amorphous phase of In-Ga-Zn-O with 2:2:1 cation stoichiometry, O atom (bonded to 3 In and 1 Ga at 2.02 to 2.20 Å), defect-free, quenched sample 5 by HSE06 on r2SCAN geometries (remark: such values missed their lab check; a learned potential made the glass) → quadrupole coupling C_Q of ¹⁷O -2.68 MHz